Computed values

MACE-MPA-0 (machine-learned potential) run on Ca3Ga2As4 [C2/c] finished: bulk elastic modulus = 48 GPa
PET-MAD-S 1.6 (machine-learned potential) run on HfVAl₂ [I4/mmm] finished: bulk elastic modulus = 127 GPa
PBEsol run on Ba₄Cu₃Au [P-6m2] finished: bulk elastic modulus = 19 GPa
MACE-MPA-0 (machine-learned potential) run on CdMnP [P4/nmm] (remark: doubtful: it relaxed to a cell whose proportions differ from the given one's by over 8%) finished: bulk elastic modulus = 74 GPa
MACE-MPA-0 (machine-learned potential) run on ordered CdS₀.₂₅Se₀.₅Te₀.₂₅ [R3m] finished: bulk elastic modulus = 39 GPa
PBEsol run on La2Sc2Ge2N [I4/mmm] finished: bulk elastic modulus = 85 GPa
PBEsol run on Rb2KInI2Br2 [P2/m] finished: bulk elastic modulus = 14 GPa
SevenNet-l3i5 (machine-learned potential) run on Ti₄C₂GeZn [P-6m2] finished: bulk elastic modulus = 133 GPa
MACE-MPA-0 (machine-learned potential) run on BaAgSi₂P₃ [P2₁/m] finished: bulk elastic modulus = 35 GPa
PBEsol run on NaAuPbTe2 [P2/c] finished: bulk elastic modulus = 27 GPa
MACE-MPA-0 (machine-learned potential) run on IrNi4Zn5 [P4/mmm] finished: bulk elastic modulus = 150 GPa
SevenNet-l3i5 (machine-learned potential) run on HfAu2Mg [P4/mmm] finished: bulk elastic modulus = 104 GPa
rVV10 run on silver aluminum telluride [P-4m2] finished: bulk elastic modulus = 44 GPa
rVV10 run on Nb₂PtS₄Se₂ [P3m1] finished: bulk elastic modulus = 45 GPa
SevenNet-l3i5 (machine-learned potential) run on Cu₂MgGeS₂Te₂ [Fmm2] finished: bulk elastic modulus = 58 GPa
PBEsol run on ordered Ga₀.₄Al₀.₆P₀.₆As₀.₄ [Imm2] finished: bulk elastic modulus = 80 GPa